Computed values

According to rev-vdW-DF2, the reaction Mo(N(CH3)2)2* + H* → Mo(N(CH3)2)* + HN(CH3)2* on Mo/N-terminated β-Mo2N(001) (remark: the saddle is only one stage's, and another may be higher; DFT didn't follow the whole path) has a d_TS(Mo-N), breaking bond of 2.67 Å, a d(N–H) at the transition state for the incipient bond of 1.04 Å, a magnitude of the imaginary vibrational wavenumber at the saddle point, slab kept rigid of 91 1/cm, a total net Bader charge of the adsorbed species in the TS geometry of -0.10 e and a ZPE correction to the forward barrier of 0.16 eV.